Simulation summary

| Crystal | System | Method | Remark | Initial-state O 1s core-level shift (CLS) from the mean O binding energy in the defect-free film [eV] | Initial-state contribution to the O 1s binding energy shift, referenced to the same atom with no defect present [eV] |
|---|---|---|---|---|---|
| non-crystalline InGaZnO4 | O atom (bonded to 1 In and 2 Ga; 3.96 Å from the defect) at interstitial H (charge -1; as H on metal; nearest metals Zn at 1.6 Å, In at 2.1 Å, Zn at 2.8 Å, In at 3.0 Å and Ga at 3.3 Å) | DFT-r2SCAN | not checked against measurements; a learned potential made the glass; usually not the lowest form at this charge; without the cell's charged background, about 0.2 eV higher per unit of positive charge; with the core hole its sign may differ | -0.28 | -0.04 |